cubic yttrium oxide, Znᵢ center by HSE06 (remark: a lower state may be missing; a further charge may be stable; this method missed its lab check) => highest stable defect charge state 2 e
gas-phase insertion reaction of SiH₂ with MoO₂Br₂ giving MoO₂(SiH₂Br)Br by transition-state theory with Eckart tunneling on PW6B95-D3(BJ)//ωB97X-D3(BJ) (remark: the same calculation in ωB97M-V missed its lab check on rates; in ωB97M-V at 300 °C it's limited by collisions, so only an upper bound; overstated, as the saddle lies below the reactants; may be far slower at low pressure) => base-10 logarithm of the limiting high-pressure rate constant k_∞ in cm³ molecule⁻¹ s⁻¹ at 100 °C -9.4, base-10 logarithm of the limiting high-pressure rate constant k_∞ in cm³ molecule⁻¹ s⁻¹ at 200 °C -9.3, base-10 logarithm of the limiting high-pressure rate constant k_∞ in cm³ molecule⁻¹ s⁻¹ at 300 °C -9.3, base-10 logarithm of the limiting high-pressure rate constant k_∞ in cm³ molecule⁻¹ s⁻¹ at 400 °C -9.2